{"formula": "tungsten diphosphide", "sg": "Cmc21", "case": "point defect S_P (4-fold site), substituted fraction x = 1/24", "xc": "DFT (PBEsol)", "average DOS within approximately ±0.4 eV of the Fermi level [states/eV per atom]": 0.185}
{"formula": "Hf7TiC8", "sg": "P4/mmm", "case": "neutral C vacancy (site 2 of 4), 32-atom cell", "xc": "MVS", "average DOS within approximately ±0.4 eV of the Fermi level [states/eV per atom]": 0.157}
{"formula": "elpasolite F6KNiRb2", "xc": "AM05", "average DOS within approximately ±0.4 eV of the Fermi level [states/eV per atom]": 0.293, "spin polarization ratio near the Fermi energy [%]": 88.92, "maximum local spin moment [μB]": 0.752}
{"formula": "GaIn9Mg2", "sg": "P4/mmm", "case": "point defect In_i^{0}, supercell size: 24 atoms", "xc": "HSE06 hybrid DFT", "remark": "doubtful", "average DOS within approximately ±0.4 eV of the Fermi level [states/eV per atom]": 0.339}
{"formula": "Cl6Cs2NaYb", "sg": "Fm-3m", "case": "point defect Sr_Na, substituted fraction x = 1/4", "xc": "MGGAC", "average DOS within approximately ±0.4 eV of the Fermi level [states/eV per atom]": 0.464}
{"formula": "HfMoN3Zr", "sg": "P63mc", "xc": "r2SCAN meta-GGA", "average DOS within approximately ±0.4 eV of the Fermi level [states/eV per atom]": 0.458}
{"formula": "B1 cadmium monoxide", "case": "point defect W_Cd, substituted fraction x = 1/16", "xc": "r2SCAN+rVV10", "average DOS within approximately ±0.4 eV of the Fermi level [states/eV per atom]": 0.202}
{"formula": "δ-Al3FeSi2", "sg": "Pbcn", "case": "point defect Ga_Al (10-fold site), substituted fraction x = 1/12", "xc": "DFT (PBEsol)", "average DOS within approximately ±0.4 eV of the Fermi level [states/eV per atom]": 0.266}
{"formula": "Ru2TaTi", "sg": "Cmmm", "xc": "rev-vdW-DF2", "average DOS within approximately ±0.4 eV of the Fermi level [states/eV per atom]": 1.060}
{"formula": "Ni5B3", "sg": "Fmmm", "case": "Fe substituting for Ni (15-fold site), 1 in 20", "xc": "HSE06 hybrid DFT", "average DOS within approximately ±0.4 eV of the Fermi level [states/eV per atom]": 0.309, "spin polarization ratio near the Fermi energy [%]": -2.33, "net μ_spin per cell [μB]": 2.849, "maximum local spin moment [μB]": 2.801}
{"formula": "Co2Ge2V", "sg": "I4/mmm", "xc": "r2SCAN+rVV10", "average DOS within approximately ±0.4 eV of the Fermi level [states/eV per atom]": 0.889, "spin polarization ratio near the Fermi energy [%]": 1.49, "maximum local spin moment [μB]": 2.287}
{"formula": "Cu5Pd3", "sg": "Cmmm", "xc": "DFT-LDA", "average DOS within approximately ±0.4 eV of the Fermi level [states/eV per atom]": 0.560}